Simulation summary

[DFT (LDA)] CdO6Sn2Zn (No. 146): theoretical band gap = 1.18 eV